Simulation summary

A nearest-neighbor Si_C–F_C pair in 4H-carborundum (4H polytype, charge 0, spin 1/2, on the quasi-cubic site of C and the quasi-cubic site of C, about C1 symmetry, nucleus: C with 4 Si at 1.86 to 1.91 Å, 1.86 Å from the atom with the most spin) was studied in r2SCAN on HSE06 geometries, where its local spin population from Voronoi analysis equals 0.060 electrons. Within DD-PBE0 on HSE06 geometries, a nearest-neighbor F_i–Nb_Hf pair in monoclinic hafnium dioxide (charge -2, spin 1, about C1 symmetry, nucleus: Hf with 7 O at 2.07 to 2.23 Å, 3.47 Å from the atom with the most spin) is found to have a local spin population from Voronoi analysis of 0.006 electrons.